First-principles data

Crystal  Space group  Method  Remark  Volume [Å³/atom]
MnFe₃Co₂Ni₄  Pmm2, no. 25  DFT-PBEsol  doubtful  10.6